DFT results

At the r2SCAN level, NdOs2B2 (Fddd, no. 70) shows an electron occupation of the 5d subshell per neodymium atom of 2.0, a DOS-weighted average of E − E_F over occupied Nd 5d states of -2.73 eV, an electron occupation of the 5d subshell per osmium atom of 6.9, a DOS-weighted average of E − E_F over occupied Os 5d states of -2.86 eV, an electron occupation of the 2p subshell per boron atom of 2.5 and a DOS-weighted average of E − E_F over occupied B 2p states of -3.61 eV.